A surface Al atom (bonded to 5 O, and to Br of the adsorbate; 1.6 Å below the adsorbate-free surface's top heavy atom) beside reacted HBr (split into Br (on Al) and H (on O)) on hydroxylated (1-102) surface of α-Al2O3 with OH coverages of 4.1 nm⁻² (terminal) and 4.1 nm⁻² (bridging) (θ = 0.82 nm⁻²) was studied in r2SCAN on r2SCAN+rVV10 geometries (remark: other products may be lower), where its Bader effective charge of aluminum in the ground state equals 2.49 e and its final-state partial charge on Al from Bader analysis, including the charge of the core hole equals 2.82 e.